Computed values

| compound | space group | functional | result |
|---|---|---|---|
| orthorhombic Au2 Lu5 Te2 | No. 64 | r²SCAN+rVV10 | ρ × λ (worst axis) 95.0 ×10⁻¹⁶ Ω m² |
| rhombohedral thallium(I) chlorate | No. 160 | r²SCAN | energy separation between the two highest valence bands 0.29 eV |